CSe2 in P42/mnm, at 1 GPa / PBEsol+D3(BJ) (remark: doubtful: it includes the strain energy of another functional's geometry) / enthalpy relative to the R-3c phase 18.68 meV atom⁻¹